With PET-OMAD-S (machine-learned potential), we obtain for MoW₂GeSi₅ (space group Cm, no. 8) a ΔH_f of -0.42 eV per atom. With SevenNet-0 (machine-learned potential), we obtain for a copper-on-zinc substitution (Cu_Zn) in Mg₂ZnO₃ (space group C2/c, no. 15) (1 in 6) an energy of substitution of 1.84 eV.